crystal & space group & system & method & remark & result \\
\hline
SnMo2WSe8 & P3m1 & in the unit cell of WMo2VSe8 & rVV10 & - & ⟨d_NN⟩ 2.635 angstrom; average distance from the Sn site to its 6 nearest neighbors 2.845 angstrom \\
MgB2GeO6 & R-3 & - & DFT-r2SCAN & - & median optical transition energy 12.79 eV \\
Fe2Pd3Co4 & C2/m & - & DFT-HSE06 & doubtful: it includes the strain energy of another functional's geometry & formation energy from the elements -0.16 eV atom⁻¹ \\
α-cristobalite silicon dioxide & P4_12_12 & - & DFT-r2SCAN & - & relative energy vs. the P6222 polymorph -2.04 meV/atom \\
MoRu2VN4 & P3m1 & - & MACE-MPA-0 (machine-learned potential) & - & Hill shear modulus 107.3 GPa; VRH Young's modulus 286.4 GPa; C11 447.0 GPa; C12 202.5 GPa; C13 166.5 GPa; C33 657.3 GPa \\
VZr2SSe5 & Cm & - & rev-vdW-DF2 & - & average distance from the Zr site to its 6 nearest neighbors 2.657 angstrom \\
CdNa2STe & P3m1 & - & PBEsol+D3 & - & formation energy from the elements -0.93 eV atom⁻¹ \\
VZr2Ge6 & C222 & - & r²SCAN+SOC & - & average volume per atom 16.9 A^3/atom \\